Calculated properties

Calculations on monoclinic Al$_2$Si$_4$W$_3$ (C2) with TM yield a D(E) averaged from about 0.2 eV below to about 0.2 eV above E$_F$ of 0.407 states/eV per atom.